DFT results

pristine (100) surface of TiN, reaction [C4H9S]* + MoOF4 → F* + [C4H9S]MoOF3* at a full inhibitor layer of butanethiol (bound by BuSH → C4H9S* + ½ H2; 5.6 per nm²), less one molecule per cell,, surface cell area 1.78 nm² by r2SCAN+rVV10 (remark: not checked against measurements; the reference layer relaxed to a lower form) -> ΔEr for non-interacting reactants going to non-interacting products 0.27 eV
the reaction MoO(C2H5)Cl2* + H* → MoOCl2* + C2H6* on Mo(110) by rev-vdW-DF2 (remark: this method puts whole depositions too far uphill) -> reaction energy with each species adsorbed separately 0.48 eV
step in which adsorbed MoI4 and adsorbed SiI3 react to give adsorbed MoI3 and adsorbed SiI4 on Si-terminated Mo3Si(110) by RPBE//rev-vdW-DF2 (remark: this method puts whole depositions too far uphill) -> reaction energy with each species adsorbed separately -0.15 eV
a-Si3N4 with 4.3 NH2/nm² and 4.3 NH/nm², reaction [C6H5S]* + Ru(tmm)(CO)3 → [C6H5S]Ru(tmm)(CO)2* + CO (Ru(tmm)(CO)3 = tricarbonyl(trimethylenemethane)ruthenium) at a full inhibitor layer of benzenethiol (bound by PhSH + NH2* → C6H5S* + NH3; 3.4 per nm²), surface cell area 1.16 nm² by HSE06-D3(BJ)//r2SCAN+rVV10 (remark: not checked against measurements; its edge-sharing tetrahedra may be unusually reactive; one patch of a glass that a learned potential made; the slab has a lower form) -> reaction energy to the adsorbed products, relative to the separated reactants 2.09 eV, ΔEr for non-interacting reactants going to non-interacting products 2.08 eV
the reaction RuHF4* → RuF4* + H* on Ru(0001) by rev-vdW-DF2 (remark: this method puts whole depositions too far uphill) -> reaction energy with each species adsorbed separately -0.36 eV
Al(CH3)2Cl2* dissociation into Al(CH3)Cl2* and CH3* on the Al/Co-terminated CoAl(110) surface by RPBE//rev-vdW-DF2 (remark: this method puts whole depositions too far uphill; a bond is so stretched that an adsorbate may be little more than its pieces; a pose with a barely broken bond is lower) -> reaction energy with each species adsorbed separately -0.21 eV
surface reaction MoI2_ads + H_ads → MoI_ads + HI_ads on Si-terminated tetragonal MoSi2(112) by r2SCAN+rVV10//rev-vdW-DF2 (remark: this method puts whole depositions too far uphill) -> reaction energy with each species adsorbed separately 2.20 eV
OSG (SiCOH) with two methyl groups per three Si atoms (modeled as Si27C18O45H54), reaction Si-CH3 + HF → Si-F + CH4 of one molecule with one Si-CH3 bond, 3-bond average, typical sites by PBE0-D3(BJ) on r2SCAN+rVV10 geometries (remark: the same calculation in r2SCAN+rVV10 missed its lab check on reaction energies; the glass is a bond-switching model) -> reaction energy (relative to the gas-phase molecule and pristine glass, by-product in the gas phase, negative if exothermic) -1.40 eV
surface reaction CHCHCHCHCHCHO* + O* ⟶ CHCHCHCHCHCO* + OH* on the Rh(111) slab by RPBE//rev-vdW-DF2 (remark: not checked against measurements) -> reaction energy with each species adsorbed separately -0.07 eV
the reaction CH2OH* → HCHO* + H* on Al-terminated θ-CuAl2(001) by r2SCAN+rVV10//rev-vdW-DF2 (remark: not checked against measurements) -> reaction energy with each species adsorbed separately -1.15 eV
w-CoO(0001) with a bridging OH density of 5.7 × 10¹⁴ cm⁻² (Co native oxide model), reaction O-H* + Ru(EtCp)2 → O-Ru(EtCp)* + EtCpH (Ru(EtCp)2 = bis(ethylcyclopentadienyl)ruthenium) at a full inhibitor layer of acetylacetone (enol) (bound by Hacac + OH* → C5H7O2* + H2O; 2.8 per nm²), less one molecule per cell,, surface cell area 1.40 nm² by HSE06-D3(BJ)//r2SCAN+rVV10 (remark: not checked against measurements; other bonds change too) -> reaction energy to the adsorbed products, relative to the separated reactants 1.80 eV, ΔEr for non-interacting reactants going to non-interacting products 2.71 eV
*NH3 → *NH2 + *H over Ir(211) by r2SCAN+rVV10//rev-vdW-DF2 (remark: not checked against measurements) -> reaction energy with each species adsorbed separately -0.71 eV